DFT results

vertical Sb2Te3/SbI3 heterostructure of monolayers by r2SCAN+rVV10 with HSE06 band edges (remark: this method failed a lab check: barrier for holes) => band offset VBM(SbI3) − VBM(Sb2Te3) -1.250 eV
vertical MoSi2N4/HfSe3 heterostructure of monolayers by r2SCAN+rVV10 with HSE06 band edges (remark: this method failed a lab check: barrier for holes) => band offset VBM(HfSe3) − VBM(MoSi2N4) 0.311 eV